Compound & System & Functional & Remark & Maximum energy along the proposed reaction path, relative to the gas-phase reactant [eV] \\
\hline
the reaction O3* → O2* + O* on Ru(0001) precovered with 1.9 (Cp) per nm² & 1.59 nm² cell & r2SCAN+rVV10//rev-vdW-DF2 & the same calculation in rev-vdW-DF2 missed its lab check on clean surfaces' barriers; no saddle, as the path falls straight to the products; a reactant or product has no intact minimum & -4.17 \\
the reaction MoF6* → MoF5* + F* on Mo(321) & - & RPBE//rev-vdW-DF2 & it probably has a faster way to split; no saddle, as the path falls straight to the products; a reactant or product has no intact minimum; further bonds break past the saddle & -2.21 \\